DFT results

* CaLa2ZrO6 (R3, rhombohedral): DD-RSH-CAM calculated E_g 7.3 eV
* CaAg3Ga2 (Cmmm, orthorhombic): r²SCAN+SOC cell volume per atom 19 Å³/atom
* LaTaN2O (Ima2): SevenNet-0 (machine-learned potential) (remark: doubtful) incompressibility 194 GPa
* Ba2ScBiO6 (R-3): hybrid DFT (HSE06) (remark: doubtful) formation enthalpy -2.5 eV per atom
* B2AsN (P-4m2, tetragonal): MACE-MPA-0+D3(BJ) (machine-learned potential) cell volume per atom 9 Å³/atom
* gamma-Mg2GeO4, +3% uniaxial strain along [001], other dimensions held: HISS lowest ω_opt(Γ) (< 0 if imaginary) 201.2 cm^-1
* Ag2TlBiCl6 (R3, rhombohedral), +3% biaxial strain in the (0001) plane: DFT (r2SCAN) (0001) out-of-plane strain -4.543 %
* TiCoSi (P63mc): r²SCAN-L formation enthalpy -0.7 eV per atom
* TaNb2Al (P4/mmm): DFT (PBEsol) cell volume per atom 17 Å³/atom
* Cd2Zn2Se3Te (Pm, monoclinic): LAK (remark: doubtful: it includes the strain energy of another functional's geometry) formation enthalpy -0.8 eV per atom
* VRh (P2/m, monoclinic): DFT (r2SCAN) mass per unit volume 9.541 g/cc, mean distance to the closest neighbouring atom 2.531 Å, cell length a 4.483 Å, unit-cell parameter b 2.754 Å, lattice parameter c 6.537 Å, β (conventional cell) 95.63 deg
* YNbS4 (P2/c), on the lattice of LaNbS4: optB88-vdW calculated E_g 0.8 eV
* orthorhombic PbO, +1% biaxial strain in the (100) plane: DFT (LDA) E_strain 1.258 meV per atom, avg. in-plane stress (+ = tension) 1.079 GPa
* YbNi2Si2 (I4/mmm, tetragonal), +1.5% biaxial strain in the (100) plane: HSE12s calculated E_g 0.0 eV
* CaSn2As (P4/mmm), on the lattice of CaSn2Sb: hybrid DFT (HSE06) N(E) within ~0.2 eV of E_F 0.499 states/eV per atom, average electron speed at the Fermi level 7.214 10⁵ m/s
* Hf4GaPb (I422, tetragonal): MACE-MPA-0 (machine-learned potential) C44 57.49 GPa, VRH Poisson's ratio 0.317, polycrystalline longitudinal sound velocity 3.664 km s⁻¹, isotropic aggregate V_S 1.898 km s⁻¹, θ_D from the mean sound velocity 228.0 K
* ZrHfAg (P4/nmm, tetragonal): WC calculated E_g 0.0 eV
* CdRuF6 (R-3, rhombohedral): SevenNet-l3i5 (machine-learned potential) C44 16.85 GPa, VRH Poisson's ratio 0.241, polycrystalline longitudinal sound velocity 2.748 km s⁻¹, isotropic aggregate V_S 1.606 km s⁻¹, θ_D from the mean sound velocity 211.9 K
* Rb2HfIBr5 (I4mm, tetragonal): DFT (r2SCAN) cell length a 7.674 Å, lattice parameter c 11.11 Å, mass per unit volume 4.447 g/cc, mean distance to the closest neighbouring atom 2.911 Å, shortest I–neighbor distance in the first coordination shell 2.872 Å, first-shell I bond distance (max.) 2.872 Å
* Li2InGaSe4 (I-4, tetragonal), at 3 GPa: DFT (PBEsol) (remark: without LO-TO splitting) highest Γ-point phonon frequency 422 cm^-1
* SrPdCl6 (R-3, rhombohedral): evGW0@PBEsol calculated minimum direct band gap 3.501 eV
* MoRhP (P-62m, hexagonal): DFT (PBEsol) (remark: without LO-TO splitting) highest Γ-point phonon frequency 454 cm^-1
* SICl (P1, triclinic), on the lattice of SeICl: r²SCAN+D3(BJ) (remark: without LO-TO splitting) highest Γ-point phonon frequency 471 cm^-1
* Cs2HgFBr3 (Immm): DFT (PBEsol) formation enthalpy -1.6 eV per atom